Simulation summary

We ran r²SCAN on LaNiSi$_{2}$ (Cmcm) and found that its resistivity times mean free path along worst axis is 25.8 ×10⁻¹⁶ Ω m².